Simulation summary

## clean (010)-oriented NiSi surface (Pnma convention, b shorter than a and c), surface Ni atom (bonded to 4 Si, and to C and Zn of the adsorbate; 0.3 Å above the adsorbate-free surface's top heavy atom) beside intact adsorbed ZnMe2, adsorbed at an areal density of 0.89/nm²
RPBE ΔSCF on r2SCAN+rVV10 geometries results
remark: its lab check passed, but had no case like this; the thin slab distorts; the surface is metastable, as it has a lower form; at best metastable, as a reacted form is lower
Ni 2p3/2 CLS relative to the substrate component: -0.84 eV